SrPd2In (P63/mmc), neutral interstitial Ar atom, 32-site supercell | HSE12 | D(E) averaged from about 0.4 eV below to about 0.4 eV above E_F: 0.349 states/eV per atom
HfNi4Au (F-43m) | HISS | D(E) averaged from about 0.4 eV below to about 0.4 eV above E_F: 0.407 states/eV per atom
Ti2NbAl5 (100) surface (I4/mmm), film 9.8 angstroms in thickness | BEEF-vdW | WF: 4.37 eV
Be6NiZn (R-3m) | r2SCAN | D(E) averaged from about 0.4 eV below to about 0.4 eV above E_F: 0.189 states/eV per atom
RhAl3 (P63/mmc), Si substituting for Al (3-fold site), 1 in 24 | r2SCAN | energy of substitution: 0.98 eV
ZrTiSnS6 (R3), freestanding sheet, 1 layer thick | TASK | electron affinity (EA): 5.82 eV
AuCu5Sn5Bi (P1) | HSE06 | D(E) averaged from about 0.4 eV below to about 0.4 eV above E_F: 0.324 states/eV per atom
InSb, (110) thin film, slab thickness of about 8 Å | PBEsol | WF: 4.67 eV
RuPt5Pd4 (P4/mmm) | PBEsol | frequency of the lowest Γ-point optical mode (negative values denote imaginary frequencies): 36.27 cm^-1
Bi2S2Se (R-3m), freestanding sheet, 2-layer-thick film | MACE-MPA-0+D3(BJ) (machine-learned potential) | cleavage energy E_cl: 0.32 J/m²
AlGaTeSe4 (I-4) | r2SCAN (remark: doubtful) | electron band mass: 0.30 m₀
Ga4Al3P4As3 (R3m) | HISS | calculated largest spacing between adjacent energy levels near the Fermi level: 2.201 eV | calculated gap between the highest occupied and lowest unoccupied levels: 2.201 eV
zircon-type HoVO4 (100) surface, film 3.6 angstroms in thickness | PBEsol+U+SOC | largest local magnetic moment (spin contribution): 3.821 μB | maximum absolute m_orb over all atomic sites: 3.380 μB
Na4LiI5 (Immm), (100) surface, 6.7 Å film | HSE06 | calculated E_g: 3.92 eV
CaPd2Zn2 (I4/mmm), (100) surface, 8.2 Å film | BEEF-vdW | D(E) averaged from about 0.2 eV below to about 0.2 eV above E_F: 0.374 states/eV per atom
Rb2MnHgCl6 (100) surface (Fm-3m), film 14.4 angstroms in thickness | r2SCAN (remark: not the ground state) | electron affinity (EA): 5.16 eV